First-principles data

compound  symmetry  method  remark  result
NbTlNa2O4  I-42m, tetragonal  GAM  -  lowest optical phonon frequency at Γ (imaginary shown as negative) 49.37 cm^-1; average ε∞ 3.546; directionally averaged long-wavelength refractive index 1.883; extraordinary minus ordinary refractive index -0.068
Ta2Nb2As5P3  P1  rev-vdW-DF2  doubtful: it includes the strain energy of another functional's geometry  energy of mixing ΔE_mix (reference states: TaNbAs4 and TaNbP4, both in space group Cm) 21.94 meV per atom
Al3Nb2  Fdd2, orthorhombic  DFT (PBEsol)  -  formation energy per atom -0.31 eV/atom
Pt2NiBa2  P-3m1, trigonal  LAK  -  computed band gap Eg 0.00 eV
RhW3  Immm, orthorhombic  HSE06 hybrid DFT  doubtful: it includes the strain energy of another functional's geometry  formation energy per atom 0.17 eV/atom
TaMoSi3C5  R3m  r2SCAN meta-GGA  -  computed band gap Eg 0.00 eV
BaSr2CaTe4  Cmmm  BLYP  -  computed band gap Eg 1.81 eV
YMnAl2  Cmcm  DFT (PBEsol)  -  net spin moment 0.61 μB/atom